[r2SCAN+rVV10] Li₃In₃SiTe₄Se₄ [P2]: net magnetic moment μ = 0.0 μB per atom
[r²SCAN] Al(SO₄)F [P1̄]: net magnetic moment μ = 0.0 μB per atom
[r²SCAN] LaTa₂Ru₃ [R3m]: net magnetic moment μ = 0.0 μB per atom
[r²SCAN] Eu2NiN [Cmcm]: net magnetic moment μ = 3.3 μB per atom
[r²SCAN] Hf₉N₁₀H₂ [P1̄]: net magnetic moment μ = 0.0 μB per atom
[r2SCAN+rVV10] D019 Mg₀.₂₅Cd₀.₇₅: net magnetic moment μ = 0.0 μB per atom
[r²SCAN] In₂Ru₂O₇ [Fd3̄m] (remark: the magnetic order is undecided): net magnetic moment μ = 0.0 μB per atom
[r2SCAN+rVV10] La₂GaO₂Cl [Cmcm]: net magnetic moment μ = 0.0 μB per atom
[r²SCAN] Heusler MgPd₂Sb: net magnetic moment μ = 0.0 μB per atom
[r²SCAN] ordered PbHf₀.₈Zr₀.₂O₃ [R3m]: net magnetic moment μ = 0.0 μB per atom
[r²SCAN] ordered OsSn₀.₅Si₁.₅ [C222₁]: net magnetic moment μ = 0.0 μB per atom
[r²SCAN] Mn₄GeBi [P4/nmm]: net magnetic moment μ = 0.0 μB per atom